DFT results

[SevenNet-l3i5 (machine-learned potential)] tetragonal Mg₂SeS (P4̄m2, No. 115), under uniaxial strain of -1% in the [100] direction: strain energy = 0.390 meV atom⁻¹, uniaxial normal stress (compression negative) = -0.499 GPa
[r2SCAN meta-GGA] monoclinic Sr₂PbB₃P₃O₁₅ (C2, No. 5), under uniaxial strain of +2% in the [100] direction: strain energy = 1.762 meV atom⁻¹, uniaxial normal stress (compression negative) = 2.666 GPa